Simulation summary

Within r2SCAN meta-GGA, zinc-blende GaP (F-43m) is found to have a rms displacement along one axis at 298 K (Ga) of 0.082 Å and a rms displacement along one axis at 298 K (P) of 0.077 Å.

LiInSiO$_{4}$ olivine was studied in r2SCAN meta-GGA, where its rms displacement along one axis at 298 K (Li) equals 0.132 Å, its rms displacement along one axis at 298 K (In) equals 0.064 Å, its rms displacement along one axis at 298 K (Si) equals 0.064 Å and its rms displacement along one axis at 298 K (O) equals 0.081 Å.

Within r²SCAN+rVV10, CaAg$_{2}$Te$_{2}$ (P$\bar{3}$m1) is found to have a rms displacement along one axis at 298 K (Ag) of 0.164 Å, a rms displacement along one axis at 298 K (Ca) of 0.132 Å and a rms displacement along one axis at 298 K (Te) of 0.120 Å.

kyanite-type Al2GeO5 (P-1) was studied in r2SCAN meta-GGA, where its rms displacement along one axis at 298 K (Al) equals 0.058 Å, its rms displacement along one axis at 298 K (Ge) equals 0.052 Å and its rms displacement along one axis at 298 K (O) equals 0.064 Å.

CaRh2O4 (Pnma) was studied in r2SCAN meta-GGA, where its rms displacement along one axis at 298 K (Ca) equals 0.071 Å, its rms displacement along one axis at 298 K (Rh) equals 0.050 Å and its rms displacement along one axis at 298 K (O) equals 0.069 Å.

alpha-FeC$_{2}$O$_{4}$·2H$_{2}$O was studied in r²SCAN+U+rVV10, where its rms displacement along one axis at 298 K (Fe) equals 0.125 Å, its rms displacement along one axis at 298 K (H) equals 0.183 Å, its rms displacement along one axis at 298 K (C) equals 0.115 Å and its rms displacement along one axis at 298 K (O) equals 0.136 Å.

Within r²SCAN+rVV10, BaSrS2 (P4/nmm) is found to have a rms displacement along one axis at 298 K (Ba) of 0.094 Å, a rms displacement along one axis at 298 K (Sr) of 0.101 Å and a rms displacement along one axis at 298 K (S) of 0.101 Å.

LiBa$_{2}$AlS$_{4}$ (P2$_{1}$/m) was studied in r²SCAN+rVV10, where its rms displacement along one axis at 298 K (Li) equals 0.131 Å, its rms displacement along one axis at 298 K (Ba) equals 0.110 Å, its rms displacement along one axis at 298 K (Al) equals 0.092 Å and its rms displacement along one axis at 298 K (S) equals 0.114 Å.

Ba$_{2}$Ta$_{6}$O$_{15}$(SeO$_{3}$)$_{2}$ (C2/m) was studied in r2SCAN meta-GGA, where its rms displacement along one axis at 298 K (Ba) equals 0.092 Å, its rms displacement along one axis at 298 K (Ta) equals 0.060 Å, its rms displacement along one axis at 298 K (Se) equals 0.074 Å and its rms displacement along one axis at 298 K (O) equals 0.102 Å.

Within r2SCAN meta-GGA, MnCoGe (P3m1) is found to have a rms displacement along one axis at 298 K (Mn) of 0.079 Å, a rms displacement along one axis at 298 K (Co) of 0.088 Å and a rms displacement along one axis at 298 K (Ge) of 0.084 Å.

Within r2SCAN meta-GGA, Sr$_{4}$Ir$_{6}$O$_{19}$ (I23) is found to have a rms displacement along one axis at 298 K (Sr) of 0.104 Å, a rms displacement along one axis at 298 K (Ir) of 0.065 Å and a rms displacement along one axis at 298 K (O) of 0.091 Å.

Within r²SCAN+U+rVV10, Rb2WCl6 (C2/m) is found to have a rms displacement along one axis at 298 K (Rb) of 0.187 Å, a rms displacement along one axis at 298 K (W) of 0.142 Å and a rms displacement along one axis at 298 K (Cl) of 0.176 Å.